First-principles data

Formula, Symmetry, Theory, Energy of formation [eV per atom], measured
ZrErSbO5, No. 14, r²SCAN, -2.96, -
CBi, C2/m, r2SCAN+rVV10, 0.04, -
gallium monoselenide, No. 45, r2SCAN+rVV10, -0.54, "GaSe (phase not stated): formation enthalpy = -35 kcal/mol (298 K, combustion calorimetry)"
tungsten telluride (W2Te3), No. 163, r2SCAN+rVV10, 0.10, -
yttrium nitride (Y3N), No. 164, r²SCAN, -0.88, -
Tc2CrO2F7, No. 5, r2SCAN+U, -2.46, -
CuSO4·5H2O, No. 2, r2SCAN+rVV10, -1.14, formation enthalpy = -2279.7 kJ/mol for CuSO4(H2O)5
Ge2ReO6, P-31m, r²SCAN, -1.65, -
Ti6MnSn2 intermetallic, No. 189, r²SCAN, -0.26, -
Sr3WP4, C2/m, r²SCAN, -0.76, -
Be5BO5N, No. 156, r²SCAN, -2.65, -
magnesium zirconium oxide (MgZr2O5), No. 62, r2SCAN+rVV10, -3.58, -
Fe2O5As, No. 15, HSE06, -1.54, -
NbMn2Rh3 intermetallic, No. 187, r²SCAN, -0.30, -
CoScVS4, Imma, r2SCAN+rVV10, -1.34, -
CsAg2Fe3F12, P1, r²SCAN, -2.35, -